Computed values

crystal, space group, method, result
trigonal barium platinum oxide (BaPt2O6), No. 162, r²SCAN, mean phonon frequency (Ba) 86 cm-1; mean phonon frequency (Pt) 194 cm-1; mean phonon frequency (O) 445 cm-1
triclinic barium copper aluminum fluoride (Ba2Cu2AlF12), No. 2, r²SCAN, "rms displacement at 298 K (Al, a) 0.077 Å; rms displacement at 298 K (Al, b) 0.081 Å; rms displacement at 298 K (Al, c) 0.085 Å; rms displacement at 298 K (F, a) 0.112 Å; rms displacement at 298 K (F, b) 0.108 Å; rms displacement at 298 K (F, c) 0.108 Å"